{"compound": "Hf4O2SZn", "space_group": "No. 187", "method": "PBEsol", "volume [A^3/atom]": 14.5}
{"compound": "Pd3Pt2", "space_group": "No. 139", "method": "EAM (force field)", "lowest zone-centre optic mode frequency (negative when imaginary) [cm^-1]": 65.82}
{"compound": "AuInZr", "space_group": "No. 216", "system": "(111) plane strained biaxially by -2.25%", "method": "r2SCAN", "volume [A^3/atom]": 21.9}
{"compound": "FeGaMn2", "space_group": "No. 123", "method": "BEEF-vdW", "remark": "doubtful; without LO-TO splitting", "ω_max(Γ) [cm^-1]": 301}
{"compound": "MgPbSn2Te4", "space_group": "No. 10", "method": "vdW-DF-cx", "remark": "doubtful: it includes the strain energy of another functional's geometry", "enthalpy of formation [eV atom⁻¹]": -0.45}
{"compound": "PbS2Se2Sn3", "space_group": "No. 65", "method": "LDA", "G_VRH [GPa]": 34.10, "VRH-averaged elastic modulus E [GPa]": 86.79, "highest Γ-point phonon frequency of the simulation cell [cm^-1]": 213.3, "Poisson's ratio (Hill)": 0.273, "polycrystalline longitudinal elastic wave velocity vl [km/s]": 4.085, "transverse elastic wave velocity in the polycrystal [km/s]": 2.284}
{"compound": "F6InSbV", "space_group": "No. 143", "method": "PBEsol+SOC", "magnetization M [μ_B/atom]": 0.33}
{"compound": "As2BaSr", "space_group": "No. 187", "system": "at the lattice parameters of BaCaAs2", "method": "MS2", "calculated electronic band gap [eV]": 0.19}
{"compound": "GeSiSn", "space_group": "No. 164", "system": "(0001) plane strained biaxially by +1.5%", "method": "LDA", "calculated electronic band gap [eV]": 0.00}
{"compound": "Rb2TeO4 (rubidium tellurate)", "space_group": "No. 139", "method": "PBEsol", "ΘD (elastic) [K]": 339.1}
{"compound": "Pb2CdS2Se", "space_group": "Cm", "method": "SevenNet-l3i5 (machine-learned potential)", "volume [A^3/atom]": 27.4}
{"compound": "AuGaZr2", "space_group": "No. 47", "method": "PBEsol", "lowest zone-centre optic mode frequency (negative when imaginary) [cm^-1]": 99.67}
{"compound": "N3Nb2Ti", "space_group": "No. 186", "method": "PBEsol", "lowest zone-centre optic mode frequency (negative when imaginary) [cm^-1]": 35.89}
{"compound": "SeTe2Zn3", "space_group": "No. 186", "method": "PET-MAD-S 1.6 (machine-learned potential)", "lowest zone-centre optic mode frequency (negative when imaginary) [cm^-1]": 27.70, "average κL at 300 K [W m⁻¹ K⁻¹]": 11.07, "phonon thermal conductivity perpendicular to the c-axis at 300 K [W m⁻¹ K⁻¹]": 11.76, "phonon thermal conductivity along the c-axis at 300 K [W m⁻¹ K⁻¹]": 9.695, "orientation-averaged phonon thermal conductivity at 300 K for isotopically pure material [W m⁻¹ K⁻¹]": 11.54}
{"compound": "KGaO2 (potassium metagallate)", "space_group": "No. 33", "method": "LDA", "remark": "doubtful", "hole effective mass mh* harmonically averaged over directions [m0]": 3.988}
{"compound": "CdInRh2", "space_group": "No. 123", "method": "PBEsol", "compression modulus [GPa]": 169}
{"compound": "Cr2Pt3", "space_group": "No. 139", "method": "PBEsol", "enthalpy of formation [eV atom⁻¹]": -0.20}
{"compound": "CrNZr2", "space_group": "No. 166", "method": "SevenNet-0 (machine-learned potential)", "compression modulus [GPa]": 103}
{"compound": "AsNSr2Zn", "space_group": "No. 11", "system": "at the lattice parameters of Ba2ZnNAs", "method": "DD-RSH-CAM", "calculated minimum vertical band gap [eV]": 1.145}
{"compound": "GaMn3", "space_group": "No. 225", "method": "r2SCAN+rVV10", "remark": "not the ground state", "enthalpy of formation [eV atom⁻¹]": -0.02}
{"compound": "HfO4Sn", "space_group": "No. 65", "system": "(100) plane strained biaxially by -2.25%", "method": "r2SCAN", "perpendicular strain ε⊥ along the (100) normal [%]": 0.988}
{"compound": "GaBNP", "space_group": "P3m1", "system": "-4.5% biaxial strain in the (10-10) plane, other dimensions held", "method": "Hartree-Fock", "calculated electronic band gap [eV]": 7.96}
{"compound": "Hf2PtTa3", "space_group": "No. 166", "method": "PET-OMat-S (machine-learned potential)", "volume [A^3/atom]": 19.4}
{"compound": "Nb (niobium)", "method": "vdW-DF-cx", "DOS within ~0.2 eV of EF [states/eV per atom]": 1.529, "Fermi-surface average of vF [10⁵ m/s]": 5.624}
{"compound": "AlB2GaN4", "space_group": "No. 160", "system": "under an applied pressure of 20 GPa", "method": "MACE-MPA-0 (machine-learned potential)", "volume [A^3/atom]": 7.8}
{"compound": "Pb4SnS4Se", "space_group": "R-3m", "method": "PET-MAD-S 1.6 (machine-learned potential)", "elastic constant C44 [GPa]": 40.89, "Poisson's ratio (Hill)": 0.289, "polycrystalline longitudinal elastic wave velocity vl [km/s]": 3.541, "transverse elastic wave velocity in the polycrystal [km/s]": 1.928, "ΘD (elastic) [K]": 213.7}
{"compound": "ZrTiO4 (zirconium titanate)", "space_group": "No. 7", "system": "at the lattice parameters of HfZrO4", "method": "r2SCAN", "mean nearest-neighbour (NN) spacing [Å]": 1.949, "average Ti-site bond length (7 nearest neighbors) [Å]": 2.154}
{"compound": "LuN3Zr2", "space_group": "No. 139", "method": "HSE06", "remark": "doubtful: it includes the strain energy of another functional's geometry", "enthalpy of formation [eV atom⁻¹]": -1.86}
{"compound": "B2CoFe3", "space_group": "No. 42", "method": "r2SCAN", "volume [A^3/atom]": 9.0}
{"compound": "Al3As4Ga2N", "space_group": "No. 160", "method": "PBEsol", "calculated electronic band gap [eV]": 0.00}
{"compound": "Cd5MgSe3Te3", "space_group": "P3m1", "method": "r2SCAN", "volume [A^3/atom]": 31.7}
{"compound": "Si4Ta4Ti3Zr", "space_group": "No. 38", "method": "r2SCAN", "theoretical density [g/cm³]": 8.733, "mean nearest-neighbour (NN) spacing [Å]": 2.654, "lattice parameter along the a axis [Å]": 5.348, "cell parameter along the b axis [Å]": 5.348, "c-axis length [Å]": 14.24, "average bond length from Zr to its 5 closest atoms [Å]": 2.718}